Calculated properties

We ran ωB97M-V//ωB97X-D3(BJ) on the removal of one hydrogen atom from an isolated CH₂FCl molecule to leave CHFCl (remark: not checked against measurements) and found that its BDE at 0 K is 4.18 eV.
We ran CCSD(T)//ωB97X-D3(BJ) on vapor-phase TiCl(OH)₃ splitting into neutral TiCl(OH)₂ and OH fragments (remark: not checked against measurements; some of this molecule's thresholds have a large triples correction) and found that its BDE at 0 K is 4.54 eV.
We ran PBE0-D3(BJ)//ωB97X-D3(BJ) on the removal of one bromine atom from an isolated SeHBr molecule to leave SeH (remark: not checked against measurements) and found that its BDE at 0 K is 2.16 eV.
When the gas-phase dissociation TaF4(SMe) → TaF3(SMe) + F is calculated with ωB97M-V//ωB97X-D3(BJ) (remark: not checked against measurements), the BDE at 0 K is 5.91 eV.